{"formula": "amorphous SiCN:H dielectric whose H atomic fraction is 39% (represented by Si36N22C28H54)", "case": "one CO2 molecule, at one cell's bottleneck, in a ring of 14 Si, 8 C and 6 N atoms, centred 1.98 Å from the nearest atom of the undisturbed glass, closest contact O to H 2.27 Å", "xc": "PBE0-D3(BJ) on r²SCAN+rVV10 geometries", "remark": "not checked against measurements; the glass is a bond-switching model; for the intact gas, which may also react with the glass", "energy barrier for permeation from the gas phase to the highest saddle point on the most favourable path through the glass [eV]": 0.22, "diffusion energy barrier ΔE_diff (top of the easiest pathway through the glass, with the lowest-energy site as zero) [eV]": 0.65}
{"formula": "bare Mo(110)", "case": "N atom (bonded to 2 C and Zr) of intact adsorbed Zr(NEtMe)4, coverage 0.65 per nm²", "xc": "RPBE ΔSCF on r²SCAN+rVV10 geometries", "remark": "its lab check passed, but had no case like this; the hole is probably overscreened in this small cell; a charge-transfer final state, so the main line may lie higher", "N 1s binding energy (referenced to the Fermi level, calibrated to one measured line) [eV]": 398.02}
{"formula": "In vacancy near the interface of HfO2 on an In-terminated InAs(001) surface", "case": "0.2 Å in from the HfO2-covered, cation-terminated bottom (001) surface of InAs, interface 2, site coordinated to 2 As and 3 O", "xc": "DFT-r2SCAN", "remark": "one site in one model; includes a wider rearrangement of the stack; the defect moves or rebonds away from this site; not converged with the cell's size; the same calculation in HSE06 missed its lab check", "effective Hubbard correlation energy U of the defect at charge -2 [eV]": 0.04}
{"formula": "Si2Cl6 adsorption on chlorinated rutile-phase TiO2(110) (2.6 Cl_t and 2.6 Cl_br per nm²)", "case": "0.87 intact molecules per nm²", "xc": "r²SCAN+rVV10", "ΔE_vac on adsorption [eV]": -0.26}